Al2N in R-3m
functional: HSEsol
computed band gap: 0.00 eV

Ti6Si2As in P-62m
functional: HSE12s
computed band gap: 0.00 eV